{"compound": "W9Ta2N18", "space_group": "P-62m", "method": "r²SCAN", "formation energy [eV per atom]": -0.65}
{"compound": "RhSiAsP", "space_group": "P21", "method": "r²SCAN", "bulk modulus [GPa]": 142}